DFT results

r2SCAN, at 300 K with vibrations predicts that CaAs2O6 (space group P-31m) has an equilibrium volume at 300 K (r2SCAN + phonons) of 11.62 A^3/atom.
r2SCAN0 gives barium zinc pyrophosphate (space group P-1) a net spin moment of 0.00 μ_B/atom.
HSE06 predicts that WZ gallium(III) arsenide has a computed lowest direct bandgap of 1.44 eV. As measured, GaAs (cubic, F-43m) has a band gap of 1.42 eV (direct).
r²SCAN predicts that DyScSb (space group P4/nmm) (remark: 4f moments left out; the magnetic order is undecided) has a net spin moment of 0.11 μ_B/atom.